Calculated properties

clean W(110) surface, reaction C8H10N* + H2 → PhNMe2 + H* at a full inhibitor layer of N,N-dimethylaniline (bound by PhNMe2 → C8H10N* + ½ H2; 2.0 per nm²), 1.48 nm² periodic slab model; rev-vdW-DF2//r2SCAN+rVV10 (remark: r2SCAN+rVV10 missed its lab check on layers' densities and losses); barrier height measured from the adsorbed state: 0.51 eV; transition-state level, with the zero of energy at the separated reactants: 0.45 eV; largest barrier from any local minimum along the path: 1.78 eV